| compound | space group | case | method | electronic density of states near the Fermi level (within about 0.4 eV) [states/eV per atom] |
|---|---|---|---|---|
| tetragonal Cu7GaSi2 | I4/mmm, No. 139 | Ga-site Pb (Pb_Ga), sublattice concentration 1/5 | PBEsol | 0.300 |